Relaxed structures from a DFT study of B on Mg's site next to N on O's site in MgO (Fm-3m)

They can include metastable forms, forms that only their symmetry keeps from distorting, and reference structures, such as a clean host or a free molecule. Many lattices were held, and may come from another functional. Learned potentials proposed many of the starting structures, and made any amorphous part.

A supercell with the defect (1 B, 79 Mg, 1 N and 79 O atoms, charge -1, net moment 1 μB), relaxed in HSE06:
160
Lattice="4.2038 8.4076 -8.4076 8.4076 8.4076 4.2038 8.4076 -8.4076 4.2038" pbc="T T T"
Mg 4.193 6.344 -6.347
O 6.306 6.322 -6.315
Mg 6.31 8.413 -6.319
O 8.459 12.611 -6.266
Mg 4.189 4.204 -4.256
O 8.397 2.108 -4.213
Mg 10.5 2.115 -4.208
O 6.282 4.204 -4.236
Mg 8.389 4.204 -4.227
O 10.512 4.204 -4.203
O 4.195 6.311 -4.218
Mg 6.294 6.298 -4.23
O 8.397 6.299 -4.213
Mg 10.501 6.293 -4.207
O 6.311 8.414 -4.209
Mg 8.407 8.396 -4.209
O 10.49 8.366 -4.202
O 12.593 10.325 -4.198
Mg 10.557 10.442 -4.186
O 8.438 10.53 -4.198
O 12.592 14.898 -4.197
O 10.724 12.611 -4.075
B 12.158 12.61 -3.63
N 12.5 12.611 -2.255
Mg 14.673 12.611 -2.201
Mg 6.302 0.007 -2.105
O 8.398 0.01 -2.108
Mg 10.504 0.026 -2.095
O 12.611 0.041 -2.084
O 2.106 2.105 -2.102
Mg 4.205 2.104 -2.112
O 6.298 2.104 -2.119
Mg 8.399 2.104 -2.112
O 10.507 2.113 -2.106
Mg 12.613 2.114 -2.092
O 14.73 2.116 -2.095
O 4.198 4.204 -2.119
Mg 6.291 4.204 -2.125
O 8.398 4.204 -2.126
Mg 10.511 4.204 -2.106
O 12.624 4.204 -2.102
Mg 14.724 4.204 -2.097
O 6.297 6.303 -2.119
Mg 8.399 6.303 -2.112
O 10.507 6.294 -2.106
Mg 12.613 6.293 -2.092
O 14.73 6.292 -2.095
Mg 6.302 8.4 -2.105
O 8.398 8.398 -2.108
Mg 10.504 8.381 -2.095
O 12.611 8.367 -2.084
Mg 14.718 8.402 -2.115
Mg 8.406 10.487 -2.099
O 10.474 10.468 -2.087
Mg 12.601 10.47 -2.142
O 14.714 10.493 -2.111
Mg 10.432 12.611 -1.992
O 10.481 -4.204 0.028
Mg 6.308 -2.089 -0.001
O 8.405 -2.102 -0.001
Mg 10.508 -2.081 0.003
O 2.12 0.03 0.001
Mg 4.201 -0.002 -0.001
O 6.308 0.011 -0.001
Mg 8.408 0.017 0.009
O 10.509 0.012 0.006
Mg 12.609 0.01 0
Mg 2.119 2.108 0.002
O 4.217 2.112 0.003
Mg 6.32 2.109 -0.002
O 8.404 2.089 -0.026
Mg 10.498 2.119 0.013
O 12.615 2.107 0.006
Mg 14.712 2.099 0.002
Mg 4.226 4.204 0.001
O 6.293 4.204 -0.029
Mg 8.416 4.204 -0.044
O 10.527 4.204 -0.025
Mg 12.601 4.204 0.014
O 14.722 4.204 -0.001
Mg 16.782 4.204 0.014
Mg 6.32 6.299 -0.002
O 8.404 6.318 -0.026
Mg 10.498 6.289 0.012
O 12.615 6.3 0.006
Mg 14.712 6.309 0.002
O 16.845 6.285 0.006
Mg 18.965 6.372 0.018
Mg 8.408 8.39 0.009
O 10.508 8.395 0.006
Mg 12.609 8.397 0
O 14.718 8.401 -0.005
Mg 16.814 8.419 -0.005
O 18.897 8.449 0.002
Mg 10.508 10.488 0.004
O 12.603 10.504 -0.014
Mg 14.702 10.517 -0.026
O 8.412 4.203 1.921
O 4.226 -4.204 2.11
Mg 6.303 -4.204 2.107
O 8.409 -4.204 2.109
Mg 10.517 -4.204 2.102
Mg 4.197 -2.108 2.084
O 6.311 -2.106 2.1
Mg 8.411 -2.104 2.097
O 10.514 -2.105 2.102
Mg 12.612 -2.104 2.092
O 4.213 0.01 2.106
Mg 6.318 -0.003 2.102
O 8.408 -0.024 2.089
Mg 10.502 0.011 2.114
O 12.614 -0.003 2.096
Mg 4.228 2.109 2.11
O 6.314 2.113 2.123
O 10.506 2.101 2.108
Mg 12.602 2.112 2.114
O 14.723 2.097 2.097
Mg 6.404 4.203 2.094
O 12.643 4.204 2.084
Mg 14.711 4.204 2.102
O 16.81 4.204 2.1
O 6.314 6.294 2.124
O 10.506 6.306 2.108
Mg 12.602 6.295 2.115
O 14.723 6.311 2.097
Mg 16.813 6.328 2.105
O 18.882 6.347 2.116
O 8.407 8.431 2.089
Mg 10.502 8.396 2.114
O 12.614 8.41 2.096
Mg 8.412 2.163 2.162
Mg 10.446 4.204 2.168
Mg 8.412 6.244 2.162
Mg 8.418 -8.351 4.199
O 8.415 -6.286 4.205
Mg 8.414 -4.204 4.206
O 10.529 -4.204 4.211
O 8.415 -2.122 4.205
Mg 10.527 -2.108 4.205
O 12.624 -2.112 4.207
Mg 8.419 -0.056 4.199
O 10.528 -0.029 4.205
Mg 12.609 0.002 4.203
O 14.716 -0.011 4.203
O 12.64 2.079 4.202
Mg 14.716 2.089 4.203
O 16.812 2.102 4.203
Mg 10.45 2.165 4.205
O 10.699 4.204 4.188
Mg 12.653 4.204 4.197
O 14.728 4.204 4.203
Mg 16.798 4.204 4.224
Mg 10.45 6.243 4.205
O 12.64 6.329 4.201
Mg 12.636 -2.109 6.313
O 12.62 -0.01 6.309
Mg 14.726 0.003 6.306
Mg 12.605 2.108 6.288
O 14.718 2.106 6.304
Mg 16.818 2.104 6.301
